Calculated properties

At the r²SCAN on HSE06 geometries level, Cu on B's site in c-BN (charge -1, spin 1/2, about Cs symmetry, nucleus: B with 4 N at 1.51 to 1.59 Å, 2.58 Å from the atom with the most spin, mean of 2 alike, the higher in isotropic coupling's size of 2 such) shows an e²qQ/h for ¹¹B of -0.56 MHz and a site spin magnetisation (Voronoi-cell integration) of 0.001 electrons.